| compound | space group | case | method | remark | result | measured |
|---|---|---|---|---|---|---|
| Ga3Sn5 | Pmmm | - | PBEsol+D3(BJ) | doubtful | density of states within about 0.2 eV of the Fermi level 0.448 states/eV per atom | - |
| L12 TiNi3 | Pm-3m | - | GGA-PBEsol | doubtful: the average over energy may be far from the value at the Fermi level itself, and can even change the other way | density of states within about 0.2 eV of the Fermi level 0.493 states/eV per atom | - |
| Ta6FeAlGa | P-6 | +1% uniaxial strain along [0001] | r²SCAN | - | density of states within about 0.2 eV of the Fermi level 0.535 states/eV per atom; energy relative to the unstrained cell 0.680 meV/atom; uniaxial stress, positive in tension 1.444 GPa | - |
| TiPt3Al5 | Imm2 | - | OFR2 | - | density of states within about 0.2 eV of the Fermi level 0.579 states/eV per atom | - |
| Ti3GaC | Pm-3m | biaxially strained by +3% in the (001) plane | r2SCAN+SOC | - | density of states within about 0.2 eV of the Fermi level 0.670 states/eV per atom; energy relative to the unstrained cell 28.75 meV/atom; mean in-plane stress, positive in tension 10.12 GPa | - |
| MgLa3N | Pmmm | -1% biaxial strain in the (010) plane | GGA-PBEsol | - | density of states within about 0.2 eV of the Fermi level 1.088 states/eV per atom; energy relative to the unstrained cell 1.197 meV/atom; mean in-plane stress, positive in tension -0.762 GPa | - |
| Pt3Cu4 | R3m | biaxially strained by -1.5% in the (10-10) plane | GGA-PBEsol | - | density of states within about 0.2 eV of the Fermi level 0.506 states/eV per atom; energy relative to the unstrained cell 7.265 meV/atom; mean in-plane stress, positive in tension -5.824 GPa | - |
| Cd3SnTe4 | Pm-3m | - | GGA-PBEsol | - | density of states within about 0.2 eV of the Fermi level 0.208 states/eV per atom | - |
| CrMnAs | P4/nmm | - | DFT-LDA | doubtful | density of states within about 0.2 eV of the Fermi level 1.170 states/eV per atom; spin polarisation near the Fermi level 2.74 %; largest spin moment on one atom 2.111 μB; magnetocrystalline anisotropy (positive for an easy axis) -0.081 meV/atom; magnetocrystalline anisotropy per volume (positive for an easy axis) -0.991 MJ/m³; orbital moment of the most magnetic element 0.023 μB | CrMnAs (Cu2Sb type, P4/nmm): ordered moment = 3.14 μB (for Mn, M(II) site, mainly Mn) |
| L10 AuCu | P4/mmm | -4.5% biaxial strain in the (100) plane | GGA-PBEsol | - | density of states within about 0.2 eV of the Fermi level 0.262 states/eV per atom; mean Fermi velocity 11.71 10⁵ m/s; mean in-plane stress, positive in tension -4.507 GPa | - |
| SrPbBi2 | P4/mmm | on the lattice of SrGaBi2 | r²SCAN | - | density of states within about 0.2 eV of the Fermi level 0.575 states/eV per atom; mean Fermi velocity 7.472 10⁵ m/s | - |
| TaRu4NiAl2 | R-3m | - | r²SCAN | - | density of states within about 0.2 eV of the Fermi level 0.495 states/eV per atom | - |
| ThCu2Sb2 | P-3m1 | +0.75% biaxial strain in the (0001) plane | OFR2 | - | density of states within about 0.2 eV of the Fermi level 0.105 states/eV per atom; energy relative to the unstrained cell 1.303 meV/atom; mean in-plane stress, positive in tension 1.438 GPa | - |
| MgScIr4 | F-43m | - | GGA-PBEsol | - | density of states within about 0.2 eV of the Fermi level 0.893 states/eV per atom | - |
| Mn4Co3Fe | P4/mmm | - | GGA-PBEsol | - | density of states within about 0.2 eV of the Fermi level 0.957 states/eV per atom; spin polarisation near the Fermi level 79.64 %; largest spin moment on one atom 2.706 μB; magnetocrystalline anisotropy (positive for an easy axis) -0.010 meV/atom; magnetocrystalline anisotropy per volume (positive for an easy axis) -0.142 MJ/m³; orbital moment of the most magnetic element 0.015 μB | - |
| Ir5Ag | P4/mmm | - | optPBE-vdW | - | density of states within about 0.2 eV of the Fermi level 0.984 states/eV per atom; shear modulus (Hill average) 128.0 GPa; Young's modulus (Hill average) 328.4 GPa; elastic constant C11 507.1 GPa; elastic constant C12 131.1 GPa; elastic constant C13 167.8 GPa | - |
| Ag5Li3 | P4/mmm | - | optB88-vdW | - | density of states within about 0.2 eV of the Fermi level 0.353 states/eV per atom | - |
| B11 TiAu | P4/nmm | -1.6% uniaxial strain along [001] | r²SCAN | - | density of states within about 0.2 eV of the Fermi level 0.502 states/eV per atom; mean Fermi velocity 4.144 10⁵ m/s; energy relative to the unstrained cell 1.642 meV/atom; uniaxial stress, positive in tension -1.932 GPa | - |
| Ag2Au6GeSb | C2 | lattice parameters set to Ag2Au6InSb values | OFR2 | - | density of states within about 0.2 eV of the Fermi level 0.258 states/eV per atom | - |
| PbCd2SnS4 | Pmmm | - | r²SCAN | - | density of states within about 0.2 eV of the Fermi level 0.143 states/eV per atom | - |
| TiRhCoTl | F-43m | - | DFT-LDA | - | density of states within about 0.2 eV of the Fermi level 0.755 states/eV per atom; mean Fermi velocity 2.585 10⁵ m/s; spin polarisation near the Fermi level 25.45 %; largest spin moment on one atom 0.749 μB | - |
| MnCo2Sn | Fm-3m | biaxially strained by +0.5% in the (111) plane | GGA-PBEsol | - | density of states within about 0.2 eV of the Fermi level 0.335 states/eV per atom; mean Fermi velocity 5.252 10⁵ m/s; spin polarisation near the Fermi level 80.58 %; largest spin moment on one atom 3.153 μB; energy relative to the unstrained cell 0.798 meV/atom; mean in-plane stress, positive in tension 1.949 GPa | unstrained MnCo2Sn (L2_1, Fm-3m): ordered moment = 3.6 μB (for Mn) |
| W2NbGe2 | P4/mbm | - | AM05 | - | density of states within about 0.2 eV of the Fermi level 0.763 states/eV per atom | - |
| Nb5WCo4 | P4/mmm | uniaxially strained by +1.5% along [001] | optB86b-vdW | - | density of states within about 0.2 eV of the Fermi level 1.194 states/eV per atom | - |